First-principles data

| Crystal | Symmetry | System | Functional | Lattice thermal conductivity within one 100 nm grain (a) [W/(m K)] | Lattice thermal conductivity within one 100 nm grain (b) [W/(m K)] | Lattice thermal conductivity within one 100 nm grain (c) [W/(m K)] |
|---|---|---|---|---|---|---|
| La2O2(O2) | C2/m | at 300 K | r2SCAN | 5.6 | 5.4 | 4.2 |
| BeSnN2 | Pna21 | for T = 600 K | r2SCAN | 4.7 | 5.4 | 5.5 |
| Sr2LaPtO6 | P21/c | for T = 300 K | r2SCAN | 1.8 | 1.7 | 1.9 |
| SrCa2WN4 | Pmn21 | at 600 K | r2SCAN | 3.0 | 1.8 | 3.0 |